Computed values

As2BiLa3 in Immm by PBEsol => enthalpy of formation -1.35 eV/atom
Y2CoSn3 in Cm by LDA => density of states within about 0.2 eV of the Fermi energy 0.620 states/eV per atom
TiRuCoGa in F-43m, at 8 GPa by PBEsol => lowest ω_opt(Γ) (< 0 if imaginary) 243.4 cm⁻¹
GaVO4 in I41/amd, on the lattice of ScVO4 by DD-RSH-CAM => calculated smallest direct gap 5.071 eV
Ba2SrMgZn2Se6 in C2/m by PET-OMat-S (machine-learned potential) (remark: without LO-TO splitting) => highest optical phonon frequency at Γ 224 cm⁻¹
zinc-blende BeSe in F-43m by PET-OMAD-S (machine-learned potential) => lattice thermal conductivity (κxx + κyy + κzz)/3 at 300 K 110.0 W/(m K), orientation-averaged phonon thermal conductivity at 300 K for isotopically pure material 241.0 W/(m K)
Al2GaN3 in P-3m1, ε_[11-20] = +2%, uniaxial by LDA => strain-induced change in total energy 5.130 meV/atom, stress along the uniaxial loading direction (positive for tension) 9.614 GPa
Ba6Ca2SrZn3 in Cmm2 by r2SCAN => V/N 44.3 A^3/atom